1. amorphous In-Ga oxide (In:Ga = 1:1), O atom (bonded to 3 Ga; 3.20 Å from the defect) at an O vacancy holding one H (charge -1; as H on metal; the missing O was bonded to 2 In and 1 Ga; nearest metals Ga at 1.5 Å, In at 1.8 Å, In at 2.3 Å, Ga at 3.0 Å and Ga at 3.3 Å): DFT-r2SCAN (remark: such values missed their lab check; a learned potential made the glass; it may ionize in a larger cell; metals trap two of the electrons, and in HSE06 such forms are almost never as stable as charge +1) ¹⁷O C_Q 5.06 MHz, EFG tensor asymmetry 0.52
2. amorphous indium gallium oxide with an atomic In:Ga ratio of 2:1, O atom (bonded to 3 Ga; 2.38 Å from the defect) at interstitial H (charge -1; as H on metal; nearest metals Ga at 1.8 Å, In at 1.9 Å, Ga at 2.5 Å, Ga at 2.9 Å and Ga at 3.1 Å): HSE06 on r²SCAN geometries (remark: such values missed their lab check; a learned potential made the glass; usually not the lowest form at this charge) ¹⁷O C_Q 7.18 MHz